Compound; Symmetry; Case; Method; Remark; E_vac − EF [eV]; experimental value
Hf1 Si4 Ti1; Amm2, no. 38; (010) slab, 3.6 Å thick film; PBE; -; 4.52; -
Pd6GeSi2; P-62m; (10-10) surface, 5.7 Å film; PBEsol; -; 4.83; -
Hf1 Se1 Te1; P3m1, no. 156; isolated sheet, layer count 3; rev-vdW-DF2; doubtful; 5.11; -
bcc Ta; -; (001) slab, 5.0 Å thick film; PBEsol; -; 3.82; work function = 4.15 eV (single crystal, (001) face)